First-principles data

When cubic CrHf2Mn (Fm-3m) is calculated with SCAN, the volume is 16.3 Å³ per atom. When hexagonal GeHfO6Sc2 (P-6m2) is calculated with SevenNet-l3i5 (machine-learned potential), the volume is 13.0 Å³ per atom. When tetragonal Cs2GeMgS4 (I-42m) is calculated with B1WC, the volume is 27.7 Å³ per atom. When cubic F6TiZn (Fm-3m) (external pressure of 16 GPa) is calculated with DFT-r2SCAN, the volume is 13.0 Å³ per atom. We ran PET-OMAD-S (machine-learned potential) on orthorhombic Ca2Ir2Pb (Immm) and found that its volume is 22.4 Å³ per atom. When MnOsSe2 (P-4m2) is calculated with DFT (LDA), the volume is 18.9 Å³ per atom. When SrSnF6 (R-3) is calculated with PET-MAD-S 1.6 (machine-learned potential) (remark: doubtful: it relaxed to a cell whose proportions differ from the given one's by over 8%), the volume is 18.2 Å³ per atom. We ran DFT-r2SCAN on rhombohedral AlGa2In4P7 (R3m) and found that its volume is 23.4 Å³ per atom. When rhombohedral Al3As7Ga3In (R3m) is calculated with GFN1-xTB (tight binding), the volume is 23.2 Å³ per atom. When hexagonal CMo (P6_3/mmc) is calculated with OFR2, the volume is 11.9 Å³ per atom. We ran mBEEF on tetragonal Ir5Sn2 (P4/mmm) and found that its volume is 16.5 Å³ per atom. We ran MACE-MPA-0 (machine-learned potential) on tetragonal Nb5Ru (P4/mmm) ((001)-plane biaxial strain: -2%) and found that its volume is 17.0 Å³ per atom. When monoclinic Au6Sn5 (C2/c) is calculated with DFT-r2SCAN, the volume is 22.6 Å³ per atom. We ran DFT-r2SCAN on orthorhombic LaO8RuSr3Zn (Amm2) ((100)-plane biaxial strain: +1.6%) and found that its volume is 14.1 Å³ per atom. When rhombohedral AlSe2Ta2 (R-3m) is calculated with rev-vdW-DF2, the volume is 19.7 Å³ per atom. When tetragonal LaNSr (P4/nmm) is calculated with SG4, the volume is 29.4 Å³ per atom.